Crystal & Symmetry & System & Method & Remark & Surface formation energy [J m-2] \\
\hline
Cs2AgGaCl6 & Fm-3m & (110) surface, 14.3 Å film & r²SCAN+SOC & doubtful: it includes the strain energy of another functional's geometry & 0.22 \\
tetragonal Pd$_{5}$Zn$_{4}$Al & P4/mmm & (1 1 0)-oriented surface, 8.8 Å thick film & BEEF-vdW & doubtful: it includes the strain energy of another functional's geometry & 1.10 \\
Co3Si & Cmcm & (001) surface, 10.9 Å film & CHGNet 0.3.0 (machine-learned potential) & - & 1.51 \\
NbNi2Zn3 & P4/mmm & (110) surface, 8.1 Å film & DFT (PBEsol) & - & 1.90 \\
hexagonal Hf$_{6}$Sn$_{2}$Ge & P$\bar{6}$2m & (10$\bar{1}$0)-oriented surface, 6.5 Å thick film & DFT (r2SCAN) & - & 1.95 \\
BaLaSi2 & Cmcm & (100) surface, 9.1 Å film & PET-MAD-S 1.6 (machine-learned potential) & - & 1.02 \\
orthorhombic Y$_{3}$AsS$_{2}$ & Immm & (1 0 0)-oriented surface, 7.9 Å thick film & mBEEF & doubtful: it includes the strain energy of another functional's geometry & 1.13 \\
trigonal Mg$_{3}$RhCu$_{2}$ & P$\bar{3}$m1 & (10$\bar{1}$0)-oriented surface, 15.2 Å thick film & BEEF-vdW & doubtful: it includes the strain energy of another functional's geometry & 1.21 \\
orthorhombic Pt$_{2}$Cu & Pnma & (0 0 1)-oriented surface, 12.2 Å thick film & MEAM (force field) & - & 1.72 \\
tetragonal Mg$_{5}$Y & P4/mmm & (1 0 1)-oriented surface, 16.7 Å thick film & r²SCAN+D3(BJ) & - & 1.10 \\
trigonal Mg$_{4}$Rh$_{2}$Ag$_{3}$ & P$\bar{3}$m1 & (10$\bar{1}$0)-oriented surface, 7.7 Å thick film & r²SCAN+rVV10 & doubtful: it includes the strain energy of another functional's geometry & 1.67 \\
tetragonal Ti$_{2}$Al$_{3}$ & I4/mmm & (1 0 0)-oriented surface, 7.0 Å thick film & PET-OMAD-S (machine-learned potential) & - & 1.70 \\
monoclinic ordered Mg$_{0.5}$Cd$_{0.5}$Se$_{0.5}$Te$_{0.5}$ & Cc & (0 1 0)-oriented surface, 8.8 Å thick film & DFT (PBEsol) & - & 0.33 \\
Zr2Pt2GaBi & I-42d & (110) surface, 8.9 Å film & DFT (LDA) & doubtful: it includes the strain energy of another functional's geometry & 1.78 \\
tetragonal Zr$_{4}$RuRh & P4/mmm & (1 0 1)-oriented surface, 15.6 Å thick film & DFT (PBEsol) & - & 2.12 \\
triclinic HgTl$_{4}$S$_{2}$ & P$\bar{1}$ & (1 0 0)-oriented surface, 3.9 Å thick film & hybrid DFT (HSE06) & - & 0.14 \\
Ti8Nb & I4/mmm & (110) surface, 6.1 Å film & DFT (PBEsol) & - & 1.83 \\
tetragonal AgCuAl$_{2}$Te$_{4}$ & I$\bar{4}$2m & (1 0 0)-oriented surface, 15.2 Å thick film & PBEsol+D3(BJ) & doubtful: it includes the strain energy of another functional's geometry & 1.16 \\
trigonal Mg$_{3}$Pd$_{4}$Al$_{2}$ & P$\bar{3}$m1 & (11$\bar{2}$0)-oriented surface, 8.7 Å thick film & HSE03 & doubtful: it includes the strain energy of another functional's geometry & 1.17 \\
orthorhombic PdAu & Pmma & (1 0 0)-oriented surface, 9.3 Å thick film & DFT (r2SCAN) & - & 1.19 \\
orthorhombic Nb$_{2}$Co$_{3}$Ag & Ama2 & (0 1 0)-oriented surface, 8.3 Å thick film & hybrid DFT (HSE06) & doubtful: it includes the strain energy of another functional's geometry & 2.04 \\
rhombohedral Ni$_{3}$Au$_{2}$In$_{2}$ & R$\bar{3}$m & (0001)-oriented surface, 20.0 Å thick film & MACE-MPA-0 (machine-learned potential) & - & 1.03 \\
rhombohedral KLuO$_{2}$ & R$\bar{3}$m & (11$\bar{2}$0)-oriented surface, 8.4 Å thick film & MACE-MPA-0 (machine-learned potential) & - & 1.06 \\
orthorhombic Ag$_{3}$GeS$_{4}$ & Pmn2$_{1}$ & (1 1 0)-oriented surface, 10.2 Å thick film & PET-MAD-S 1.6 (machine-learned potential) & - & 0.21 \\
tetragonal ZnIn$_{2}$GeN$_{4}$ & I$\bar{4}$2m & (1 0 0)-oriented surface, 7.1 Å thick film & PET-OMAD-S (machine-learned potential) & - & 2.41 \\
trigonal Y$_{2}$CF$_{2}$ & P$\bar{3}$m1 & (11$\bar{2}$0)-oriented surface, 7.3 Å thick film & r²SCAN+D3(BJ) & - & 1.71 \\
CaSc2Pt3 & P4/mmm & (110) surface, 9.2 Å film & PET-MAD-S 1.6 (machine-learned potential) & - & 1.07 \\
rhombohedral Sc$_{2}$Pd$_{3}$Sn$_{2}$ & R3m & (11$\bar{2}$0)-oriented surface, 11.3 Å thick film & hybrid DFT (HSE06) & doubtful: it includes the strain energy of another functional's geometry & 1.28 \\
orthorhombic InSn & Pmmn & (0 0 1)-oriented surface, 6.7 Å thick film & SevenNet-0 (machine-learned potential) & - & 0.24 \\
cubic LaOH & F$\bar{4}$3m & (1 1 0)-oriented surface, 6.0 Å thick film & DFT (r2SCAN) & - & 0.85 \\
tetragonal ordered Cd$_{0.5}$Hg$_{0.5}$S & I$\bar{4}$2d & (1 1 0)-oriented surface, 6.2 Å thick film & DFT (PBEsol) & - & 0.37 \\
tetragonal Rb$_{2}$CdF$_{4}$ & I4/mmm & (0 0 1)-oriented surface, 6.9 Å thick film & DFT (r2SCAN) & - & 0.22 \\